DFT results

ZrZn2Ga (P4/mmm), neutral Zn on the Zr site (Zn_Zr), 32-atom cell, from the pure elements / PET-OMAD-S (machine-learned potential) / formation energy: 2.77 eV
ordered MoSe0.25Te1.75 (Pm), neutral Mo monovacancy (V_Mo) (site 1 of 4), 24-atom cell, from the pure elements / rev-vdW-DF2 / formation energy: 2.93 eV
Heusler LiPd2Ga (Fm-3m), neutral Pd on the Li site (Pd_Li), 32-atom cell, from the pure elements / AM05 (remark: doubtful: it includes the strain energy of another functional's geometry) / formation energy: 0.79 eV
niobium(IV) carbide (I4/mmm), neutral C monovacancy (V_C), under -0.8% of biaxial strain in the (001) plane, 32-atom cell, Nb-rich / PBEsol / formation energy: -1.05 eV